First-principles data

When Sc2Rh4Zn2B [I4/mmm] is calculated with DFT-LDA, the ΔE_f is -0.7 eV atom⁻¹.

We ran PET-OMat-S (machine-learned potential) on the (1 1 0) facet of HfTa4Ir5 [P4/mmm] (t_film = 8.1 Å) and found that its specific surface energy is 2.5 J m-2.

When a neutral vacancy on the Mg sublattice (v_Mg) in MgV2Ga4 [I4/mmm] (28-atom simulation cell) is calculated with vdW-DF, the density of electronic states g(E) within roughly 0.4 eV on either side of the Fermi level is 0.583 states/eV per atom.

When substitutional Al on the Ni site (AlNi) (site 5 of 6) in Co5Pt3Ni6 [P3m1] (dopant: Al, 16.7%) is calculated with r2SCAN+rVV10, the density of electronic states g(E) within roughly 0.4 eV on either side of the Fermi level is 0.937 states/eV per atom, the spin polarization near E_F is -65.43 %, the total spin moment m_s of the cell is 13.4 μB and the maximum site-projected spin moment is 2.082 μB.

We ran MS1 on substitutional Sb on the S site (SbS) in TiPt2SSe5 [P3m1] (site fraction 1/4) (remark: doubtful: it includes the strain energy of another functional's geometry) and found that its substitution energy is 0.5 eV.

When Ga5AlN3As3 [P31m] is calculated with DFT-LDA, the density of electronic states g(E) within roughly 0.4 eV on either side of the Fermi level is 0.139 states/eV per atom.

We ran r2SCAN meta-GGA on Ag4TiSiTe6 [Cm] and found that its ΔE_f is -0.2 eV atom⁻¹.

When a slab cut parallel to the (110) plane of Ag3CuAl2 (around 9 Å in thickness, indices relative to the ordered structure's axes, outermost Ag exchanged for Au) is calculated with HSE06 hybrid DFT, the theoretical VBM–CBM gap is 0.0 eV.

When substitutional I on the Br site (IBr) (next to 1 Li) in LiSnBr3 [P-1] (site fraction 1/18) is calculated with HSE06 hybrid DFT, the theoretical maximum bandgap in the neighbourhood of the Fermi energy is 3.310 eV and the theoretical occupied-unoccupied gap is 3.310 eV.

We ran r2SCAN meta-GGA on substitutional Ge on the Si site (GeSi) (next to 3 Co and 1 Ni) in Hf2CoNiSi2 [R3m] (site fraction 1/8) and found that its a-axis length is 4.083 Å, its lattice parameter c is 19.95 Å, its average nearest-neighbor distance at the 4-coordinate dopant site is 2.531 Å and its relative change in mean atomic volume is 0.499 %.

We ran r2SCAN meta-GGA on substitutional Sb on the Se site (SbSe) in Zn4SSeTe2 [I-4] (site fraction 1/4) and found that its a-axis length is 5.809 Å, its lattice parameter c is 11.82 Å, its average nearest-neighbor distance at the 4-coordinate dopant site is 2.589 Å and its relative change in mean atomic volume is 1.304 %.

We ran HSE06+D3 on an ultrathin sheet of Sn2PtS6 [R-3] (1 ML) and found that its ionisation energy is 7.4 eV.